{"compound": "AuPd2", "space_group": "I4/mmm, no. 139", "method": "LDA", "computed bandgap energy [eV]": 0.0}
{"compound": "Rb3ClBr2", "space_group": "P-3m1", "system": "on the lattice of Cs3ClBr2", "method": "HSE06", "computed bandgap energy [eV]": 5.1}
{"compound": "Co8Al3C", "space_group": "P422, no. 89", "system": "on the lattice of W8Al3C", "method": "PBEsol", "computed bandgap energy [eV]": 0.0}
{"compound": "WC-type HfS", "system": "+2.4% biaxial strain in the (11-20) plane, other dimensions held", "method": "mBEEF", "computed bandgap energy [eV]": 0.0}
{"compound": "HgCd2Te3", "space_group": "Pmn2_1, no. 31", "system": "on the lattice of PbCd2Te3", "method": "GW (G0W0@r²SCAN)", "computed bandgap energy [eV]": 1.7}
{"compound": "BaZnAsI", "space_group": "R-3m, no. 166", "method": "HSE06+D3", "computed bandgap energy [eV]": 1.0}
{"compound": "Y2Ir3Ga", "space_group": "R-3m", "method": "HSE06", "computed bandgap energy [eV]": 0.0}
{"compound": "VRe2", "space_group": "I4/mmm, no. 139", "method": "BEEF-vdW", "computed bandgap energy [eV]": 0.0}